1. Hf4CoNi in I422, #97: r2SCAN electric field gradient (EFG) Vzz at hafnium nuclei -16.9 ×10²¹ V/m², asymmetry parameter η of the Hf EFG tensor 0.96, unsigned quadrupole coupling constant (QCC) of Hf 1376 MHz, position of the highest-frequency peak in the hafnium NQR spectrum 266 MHz, electric field gradient (EFG) Vzz at cobalt nuclei -1.09 ×10²¹ V/m², asymmetry parameter η of the Co EFG tensor 0.00
2. Mg2WMoN4 in P-6m2: r2SCAN electric field gradient (EFG) Vzz at magnesium nuclei -0.137 ×10²¹ V/m², asymmetry parameter η of the Mg EFG tensor 0.00, unsigned quadrupole coupling constant (QCC) of Mg 0.660 MHz, position of the highest-frequency peak in the magnesium NQR spectrum 0.198 MHz, electric field gradient (EFG) Vzz at tungsten nuclei -5.18 ×10²¹ V/m², asymmetry parameter η of the W EFG tensor 0.00
3. AgNiSe2 in P63/mmc, #194: r2SCAN electric field gradient (EFG) Vzz at selenium nuclei 0.61 ×10²¹ V/m², asymmetry parameter η of the Se EFG tensor 0.00
4. NaCoGaF6 in P-31c: r²SCAN+U electric field gradient (EFG) Vzz at fluorine nuclei -7.66 ×10²¹ V/m², asymmetry parameter η of the F EFG tensor 0.91
5. CoU2S5 in C2/c, #15: r2SCAN electric field gradient (EFG) Vzz at cobalt nuclei -1.64 ×10²¹ V/m², asymmetry parameter η of the Co EFG tensor 0.40, unsigned quadrupole coupling constant (QCC) of Co 16.7 MHz, position of the highest-frequency peak in the cobalt NQR spectrum 3.52 MHz
6. Sr2Mg3Pd4 in Cmce, #64: r2SCAN electric field gradient (EFG) Vzz at strontium nuclei 1.52 ×10²¹ V/m², asymmetry parameter η of the Sr EFG tensor 0.26, unsigned quadrupole coupling constant (QCC) of Sr 11.2 MHz, position of the highest-frequency peak in the strontium NQR spectrum 1.86 MHz
7. LaScZrIr2 in I-4m2, #119: r2SCAN electric field gradient (EFG) Vzz at lanthanum nuclei 6.38 ×10²¹ V/m², asymmetry parameter η of the La EFG tensor 0.00, unsigned quadrupole coupling constant (QCC) of La 31.8 MHz, position of the highest-frequency peak in the lanthanum NQR spectrum 6.81 MHz, electric field gradient (EFG) Vzz at scandium nuclei 2.35 ×10²¹ V/m², asymmetry parameter η of the Sc EFG tensor 0.00
8. CrFe2Co in P4/mmm, #123: r2SCAN electric field gradient (EFG) Vzz at cobalt nuclei 1.31 ×10²¹ V/m², asymmetry parameter η of the Co EFG tensor 0.00, unsigned quadrupole coupling constant (QCC) of Co 13.3 MHz, position of the highest-frequency peak in the cobalt NQR spectrum 2.85 MHz
9. AuInGa3 in P21/m, #11: r2SCAN electric field gradient (EFG) Vzz at indium nuclei 10.9 ×10²¹ V/m², asymmetry parameter η of the In EFG tensor 0.68, unsigned quadrupole coupling constant (QCC) of In 203 MHz, position of the highest-frequency peak in the indium NQR spectrum 32.5 MHz
10. Zr2Zn2Sn in Cmmm, #65: r2SCAN electric field gradient (EFG) Vzz at zirconium nuclei -6.47 ×10²¹ V/m², asymmetry parameter η of the Zr EFG tensor 0.45, unsigned quadrupole coupling constant (QCC) of Zr 27.5 MHz, position of the highest-frequency peak in the zirconium NQR spectrum 7.97 MHz, electric field gradient (EFG) Vzz at zinc nuclei -3.51 ×10²¹ V/m², asymmetry parameter η of the Zn EFG tensor 0.24
11. LiInThTe3 in Cmcm, #63: r²SCAN+rVV10 electric field gradient (EFG) Vzz at lithium nuclei -0.044 ×10²¹ V/m², asymmetry parameter η of the Li EFG tensor 0.11, unsigned quadrupole coupling constant (QCC) of Li 0.042 MHz, position of the highest-frequency peak in the lithium NQR spectrum 0.021 MHz, electric field gradient (EFG) Vzz at indium nuclei 3.20 ×10²¹ V/m², asymmetry parameter η of the In EFG tensor 0.43
12. Fr3OI in P63/mmc, #194: r²SCAN+rVV10 electric field gradient (EFG) Vzz at francium nuclei 17.0 ×10²¹ V/m², asymmetry parameter η of the Fr EFG tensor 0.29, electric field gradient (EFG) Vzz at oxygen nuclei -1.33 ×10²¹ V/m², asymmetry parameter η of the O EFG tensor 0.00, unsigned quadrupole coupling constant (QCC) of O 0.820 MHz, position of the highest-frequency peak in the oxygen NQR spectrum 0.246 MHz
13. Rb3Ag2NiBr9 in P-3m1, #164: r²SCAN+U+rVV10 electric field gradient (EFG) Vzz at silver nuclei -0.26 ×10²¹ V/m², asymmetry parameter η of the Ag EFG tensor 0.00, electric field gradient (EFG) Vzz at nickel nuclei -0.10 ×10²¹ V/m², asymmetry parameter η of the Ni EFG tensor 0.00, unsigned quadrupole coupling constant (QCC) of Ni 0.385 MHz, position of the highest-frequency peak in the nickel NQR spectrum 0.193 MHz
14. MnFe2SnC in C2/m, #12: r2SCAN electric field gradient (EFG) Vzz at manganese nuclei -9.99 ×10²¹ V/m², asymmetry parameter η of the Mn EFG tensor 0.13, unsigned quadrupole coupling constant (QCC) of Mn 79.7 MHz, position of the highest-frequency peak in the manganese NQR spectrum 23.8 MHz, electric field gradient (EFG) Vzz at iron nuclei -7.38 ×10²¹ V/m², asymmetry parameter η of the Fe EFG tensor 0.49
15. Ti4Fe2Si5 in Ibam, #72: r2SCAN electric field gradient (EFG) Vzz at iron nuclei 4.34 ×10²¹ V/m², asymmetry parameter η of the Fe EFG tensor 0.64
16. Rb3SbCl6 in P21/c: r²SCAN+rVV10 electric field gradient (EFG) Vzz at antimony nuclei 1.25 ×10²¹ V/m², asymmetry parameter η of the Sb EFG tensor 0.87, unsigned quadrupole coupling constant (QCC) of Sb 16.5 MHz, position of the highest-frequency peak in the antimony NQR spectrum 4.45 MHz
17. Zr4FeAl in P4/mcc, #124: r2SCAN electric field gradient (EFG) Vzz at zirconium nuclei 6.89 ×10²¹ V/m², asymmetry parameter η of the Zr EFG tensor 0.55, unsigned quadrupole coupling constant (QCC) of Zr 29.3 MHz, position of the highest-frequency peak in the zirconium NQR spectrum 8.35 MHz, electric field gradient (EFG) Vzz at iron nuclei -3.86 ×10²¹ V/m², asymmetry parameter η of the Fe EFG tensor 0.00
18. Sr2Ni3Zn2 in C2/m: r2SCAN electric field gradient (EFG) Vzz at strontium nuclei -4.70 ×10²¹ V/m², asymmetry parameter η of the Sr EFG tensor 0.40, unsigned quadrupole coupling constant (QCC) of Sr 34.7 MHz, position of the highest-frequency peak in the strontium NQR spectrum 5.70 MHz, electric field gradient (EFG) Vzz at zinc nuclei -7.50 ×10²¹ V/m², asymmetry parameter η of the Zn EFG tensor 0.81
19. SrAg2RhF8 in P2/m: r2SCAN electric field gradient (EFG) Vzz at silver nuclei 4.36 ×10²¹ V/m², asymmetry parameter η of the Ag EFG tensor 0.52, electric field gradient (EFG) Vzz at strontium nuclei 6.45 ×10²¹ V/m², asymmetry parameter η of the Sr EFG tensor 0.28, unsigned quadrupole coupling constant (QCC) of Sr 47.6 MHz, position of the highest-frequency peak in the strontium NQR spectrum 7.88 MHz
20. Pd8PtBi2 in Immm, #71: r2SCAN electric field gradient (EFG) Vzz at bismuth nuclei -12.1 ×10²¹ V/m², asymmetry parameter η of the Bi EFG tensor 0.40, unsigned quadrupole coupling constant (QCC) of Bi 123 MHz, position of the highest-frequency peak in the bismuth NQR spectrum 20.2 MHz
21. Sr3AcMn2O8 in Amm2, #38: r²SCAN+U electric field gradient (EFG) Vzz at actinium nuclei -16.2 ×10²¹ V/m², asymmetry parameter η of the Ac EFG tensor 0.12
22. LaMg2Ru in Cmcm, #63: r2SCAN electric field gradient (EFG) Vzz at lanthanum nuclei 13.4 ×10²¹ V/m², asymmetry parameter η of the La EFG tensor 0.46, unsigned quadrupole coupling constant (QCC) of La 66.8 MHz, position of the highest-frequency peak in the lanthanum NQR spectrum 14.0 MHz, electric field gradient (EFG) Vzz at magnesium nuclei 1.02 ×10²¹ V/m², asymmetry parameter η of the Mg EFG tensor 0.04
23. AcIrAsO in P4/nmm, #129: r2SCAN electric field gradient (EFG) Vzz at oxygen nuclei 1.35 ×10²¹ V/m², asymmetry parameter η of the O EFG tensor 0.00, unsigned quadrupole coupling constant (QCC) of O 0.838 MHz, position of the highest-frequency peak in the oxygen NQR spectrum 0.252 MHz
24. MnScGaS4 in Pnma, #62: r2SCAN electric field gradient (EFG) Vzz at manganese nuclei 2.18 ×10²¹ V/m², asymmetry parameter η of the Mn EFG tensor 0.99, unsigned quadrupole coupling constant (QCC) of Mn 17.4 MHz, position of the highest-frequency peak in the manganese NQR spectrum 4.60 MHz, electric field gradient (EFG) Vzz at scandium nuclei 1.17 ×10²¹ V/m², asymmetry parameter η of the Sc EFG tensor 0.89
25. AcIO5 in C2/c, #15: r2SCAN electric field gradient (EFG) Vzz at actinium nuclei -10.1 ×10²¹ V/m², asymmetry parameter η of the Ac EFG tensor 0.69, electric field gradient (EFG) Vzz at iodine nuclei 28.3 ×10²¹ V/m², asymmetry parameter η of the I EFG tensor 0.57, unsigned quadrupole coupling constant (QCC) of I 470 MHz, position of the highest-frequency peak in the iodine NQR spectrum 133 MHz
26. Y3MnGa3Ge2 in P-62m: r2SCAN electric field gradient (EFG) Vzz at gallium nuclei -7.50 ×10²¹ V/m², asymmetry parameter η of the Ga EFG tensor 0.18, unsigned quadrupole coupling constant (QCC) of Ga 31.0 MHz, position of the highest-frequency peak in the gallium NQR spectrum 15.6 MHz, electric field gradient (EFG) Vzz at germanium nuclei -11.4 ×10²¹ V/m², asymmetry parameter η of the Ge EFG tensor 0.00
27. LaAg4Zn8 in I4/mmm, #139: r2SCAN electric field gradient (EFG) Vzz at lanthanum nuclei 9.08 ×10²¹ V/m², asymmetry parameter η of the La EFG tensor 0.00, unsigned quadrupole coupling constant (QCC) of La 45.2 MHz, position of the highest-frequency peak in the lanthanum NQR spectrum 9.69 MHz, electric field gradient (EFG) Vzz at silver nuclei -3.14 ×10²¹ V/m², asymmetry parameter η of the Ag EFG tensor 0.98
28. C4H12Cl4FeP in P63mc, #186: r²SCAN+rVV10 electric field gradient (EFG) Vzz at iron nuclei 0.39 ×10²¹ V/m², asymmetry parameter η of the Fe EFG tensor 0.03, electric field gradient (EFG) Vzz at phosphorus nuclei 0.046 ×10²¹ V/m², asymmetry parameter η of the P EFG tensor 0.00
29. (H3O)2SO4·6H2O in Cc, #9: r²SCAN+rVV10 electric field gradient (EFG) Vzz at sulfur nuclei 0.51 ×10²¹ V/m², asymmetry parameter η of the S EFG tensor 0.74, unsigned quadrupole coupling constant (QCC) of S 0.850 MHz, position of the highest-frequency peak in the sulfur NQR spectrum 0.462 MHz
30. Sc2MnFeGe2 in Ibam, #72: r2SCAN electric field gradient (EFG) Vzz at scandium nuclei -0.57 ×10²¹ V/m², asymmetry parameter η of the Sc EFG tensor 0.90, unsigned quadrupole coupling constant (QCC) of Sc 3.02 MHz, position of the highest-frequency peak in the scandium NQR spectrum 0.591 MHz, electric field gradient (EFG) Vzz at manganese nuclei -1.92 ×10²¹ V/m², asymmetry parameter η of the Mn EFG tensor 0.70
31. InSn4 in Immm, #71: r2SCAN electric field gradient (EFG) Vzz at indium nuclei 3.69 ×10²¹ V/m², asymmetry parameter η of the In EFG tensor 0.14, unsigned quadrupole coupling constant (QCC) of In 68.9 MHz, position of the highest-frequency peak in the indium NQR spectrum 11.5 MHz
32. La5Sb2 in C2/c, #15: r²SCAN+rVV10 electric field gradient (EFG) Vzz at antimony nuclei 7.19 ×10²¹ V/m², asymmetry parameter η of the Sb EFG tensor 0.61, unsigned quadrupole coupling constant (QCC) of Sb 94.4 MHz, position of the highest-frequency peak in the antimony NQR spectrum 26.6 MHz